Computed values

Calculations on ZrNi6In (P4/mmm, #123) with r2SCAN meta-GGA yield a permittivity at 633 nm (ε1) of -15 and a permittivity at 633 nm (ε2) of 29.

With r2SCAN+U shifted to the HSE06 gap, we obtain for SrCaCo(PO4)2 (P-1) a refractive index at 589 nm (at 7° from b) of 1.68, a refractive index at 589 nm (at 37° from a) of 1.70 and a refractive index at 589 nm (at 56° from a) of 1.71.

Calculations on Sr2AgNpO6 (C2/m, #12) with r2SCAN meta-GGA yield an electron effective mass of 4.80 electron masses.

Calculations on SrPb2Br6·5H2O (C2/c) with r2SCAN meta-GGA yield an energy above hull of 0.0 meV/atom, a cohesive energy of 3.45 eV/atom, a density of 4.45 g/cm³ and a formation energy with spin-orbit coupling of -1.219 eV/atom.

Calculations on the 189Os Mössbauer spectrum of OsOF3 (Cmcm, #63) with r2SCAN+rVV10 yield an isomer shift against a source of ¹⁸⁹Ir (Os) of 0.36 mm/s.

Calculations on SmYbSe3 (Cmcm, #63) with r2SCAN+rVV10 yield an interband ε2 (3 eV) of 2.2 and an interband ε2 (5 eV) of 10.

Calculations on BaMgSn (P63/mmc, #194) with r2SCAN meta-GGA yield a field gradient Vzz (Mg) of 3.16 ×10²¹ V/m², a field gradient's asymmetry (Mg) of 0.00, a quadrupole coupling size (Mg) of 15.2 MHz, a highest NQR line (Mg) of 4.56 MHz, a field gradient Vzz (Sn) of 0.22 ×10²¹ V/m² and a field gradient's asymmetry (Sn) of 0.00.

With r2SCAN + spin-orbit coupling, we obtain for C2H8N4O6Zn (P-1, #2) a valence spin splitting of 0.00 meV, a valence spin splitting coefficient α of 0.00 eV Å, a conduction spin splitting of 0.00 meV and a conduction spin splitting coefficient α of 0.00 eV Å.

Calculations on Heusler Pd2HfSn (Fm-3m) with r2SCAN meta-GGA yield a mean Bader basin volume (Pd) of 19.1 Å³, a mean Bader basin volume (Hf) of 13.5 Å³ and a mean Bader basin volume (Sn) of 18.9 Å³.

Calculations on Mn2IrPt9 (P4/mmm, #123) with r2SCAN meta-GGA yield a states at Fermi level with spin-orbit coupling of 0.98 per eV per atom and a cohesive energy with spin-orbit coupling of 5.22 eV/atom.

With r2SCAN+rVV10, we obtain for C6H18O8P2Zn (C2/c) an energy above hull of 42 meV/atom, a cohesive energy of 4.29 eV/atom and a density of 1.81 g/cm³.

With r2SCAN+rVV10, we obtain for RaAc2ZnS5 (I4/mcm, #140) a calculated band gap of 2.30 eV.

Calculations on Au3In2Sb (Cmcm, #63) with r2SCAN meta-GGA yield a width of hyperbolic range of 0.00 eV and a mean interband ε2 from 800 to 2500 nm of 62.

Calculations on Sr3CaCu2 (C2/m) with r2SCAN meta-GGA yield a magnetisation of 0.015 T and a spin polarisation at Fermi level of 2 %.

With r2SCAN meta-GGA, we obtain for LaNi4Al8 (I4/mmm) an absorption of a small sphere in water (400 to 700 nm) of 13 μm²/μm³ and an absorption of a small sphere in water (700 to 1350 nm) of 5.6 μm²/μm³.

With r2SCAN+rVV10, we obtain for SrBiCuSe3 (P21/m, #11) a gap slope with pressure of 68.1 meV/GPa, a calculated gap slope with log volume of -3.28 eV, a calculated least direct gap slope with log volume of -3.40 eV and a hydrostatic bulk modulus of 48.2 GPa.